crystal; symmetry; system; functional; result
trigonal Ba2Au; P-3m1; -; HSE06 hybrid DFT; lowest zone-center optical phonon frequency (negative if imaginary) 57.00 cm^-1
Rb2CdF2Br2; I4/mmm; on the lattice of Rb2CdF2Cl2; r2SCAN+D3(BJ); "lowest zone-center optical phonon frequency (negative if imaginary) 51.27 cm^-1; relative permittivity εr (electronic contribution, averaged over directions) 2.873; polarization-averaged long-wavelength refractive index 1.695; Δn (ne − no) 0.090"